Computed values

In8AlGaAs10 [Cm]
functional: r²SCAN
E<sub>f</sub>: -0.41 eV atom⁻¹

Ga<sub>2</sub>Mo<sub>3</sub> [P4/mbm]
functional: WC
remark: doubtful: it includes the strain energy of another functional's geometry
E<sub>f</sub>: 0.07 eV atom⁻¹

BiSnAu<sub>6</sub> [Pmm2]
functional: GGA-PBEsol
E<sub>f</sub>: -0.03 eV atom⁻¹

In<sub>5</sub>PAs<sub>4</sub> [I4/mmm]
functional: r2SCAN-L
E<sub>f</sub>: -0.11 eV atom⁻¹